Simulation summary

Cl_O in amorphous Ga-Zn oxide (Ga:Zn = 1:2), E_F = E_CBM, μ referenced to ½Cl2 and ½O2 by DD-PBE0 (remark: a learned potential made the glass; not checked against measurements; some of its traps are shallow in r2SCAN, and may ionise in a larger cell) → std. dev. of formation energy over sites, q = -1 0.60 eV
slab of GaN(0001) passivated with OH on ¾ of its uppermost Ga atoms and H2O on the remaining ¼, at an added HF coverage of 1.9 per nm², A = 1.05 nm² per surface cell by r²SCAN+rVV10 (remark: a rebuilt layer, which a real surface needn't reach; the polar slab has an unscreened field; the starting surface has a lower form) → number of broken back bonds per cell 7
uncoated TiN(100) substrate, ordered monolayer of the alkyne C8H6 (R-C≡CH → RCC* + ½ H2, R = phenyl), packing density 4.48 molecules/nm², 2 per supercell by optB88-vdW on rev-vdW-DF2 geometries (remark: not checked against measurements; noisy by about 0.05 eV) → work function of the unfunctionalized surface 3.19 eV
amorphous GeSe2, one NH3 molecule, at one cell's bottleneck, in a ring of 10 Ge and 10 Se atoms, centred 2.37 Å from the nearest atom of the undisturbed glass, closest contact N to Se 2.65 Å by rev-vdW-DF2 on r²SCAN+rVV10 geometries (remark: not checked against measurements; a learned potential made the glass; the top is approximate, as no saddle converged) → E_a for permeation (highest transition state on the easiest route through the glass vs. the free gas) -0.04 eV, migration energy E_m (deepest site to the peak of the lowest-barrier path across the glass) 0.41 eV